First-principles data

a free-standing (0001) film of 6 cation layers cut from hexagonal (P-3m1) La2O3, indexed on a 3.9 × 3.9 × 6.1 Å cell, 2×2 cell, bare, doped with 1 Al for La per 53 Å² cell, dopants in the middle layers by PBEsol on r2SCAN+rVV10 geometries (remark: not checked against measurements) → solution energy (taking up corundum and giving off hexagonal La2O3) 1.400 eV per Al, magnitude of the change on doping in the vacuum-level step 0.49 eV
a free-standing (-111) film of 6 cation layers cut from monoclinic (P21/c) ZrO2, bare, doped with 1 Al for Zr and 1 F for O per 44 Å² cell, dopants in the second cation layer by LDA on r2SCAN+rVV10 geometries (remark: not checked against measurements) → solution energy (taking up corundum and HF and giving off monoclinic ZrO2 and H2O) 0.243 eV per Al, change on doping in the vacuum-level step (face near the dopants minus far face) 0.04 eV
free-standing TiO2(110) thin film (rutile, P42/mnm, 6 cation layers), 2x1 cell, bare film, Al-doped at 1 Ti sites with 1 interstitial H, cell area 38 Å², dopants in the 2nd cation layer by LDA on r2SCAN+rVV10 geometries (remark: not checked against measurements) → solution energy (taking up corundum and H2O and giving off rutile TiO2) -0.340 eV per Al, change on doping in the vacuum-level step (face near the dopants minus far face) 0.09 eV
a free-standing (001) film of 6 cation layers cut from antipolar orthorhombic (Pbca) HfO2, indexed on a 10.0 × 5.2 × 5.0 Å cell, bare, doped with 1 Al for Hf and 1 interstitial H per 52 Å² cell, dopants in the outermost cation layer by PBEsol on r2SCAN+rVV10 geometries (remark: not checked against measurements) → solution energy (taking up corundum and H2O and giving off monoclinic HfO2) -0.947 eV per Al, change on doping in the vacuum-level step (face near the dopants minus far face) -0.93 eV